First-principles data

| formula | system | functional | remark | Nb 3d core-level shift with respect to Nb_Hf in the +1 charge state [eV] |
|---|---|---|---|---|
| monoclinic HfO2 | tin–niobium defect pair (Sn_Hf–Nb_Hf), charge +1, atom: Nb with 7 O at 1.93 to 2.27 Å, part of the defect | PBEsol ΔSCF on r2SCAN geometries | such values missed their lab check, which had only other elements | -0.10 |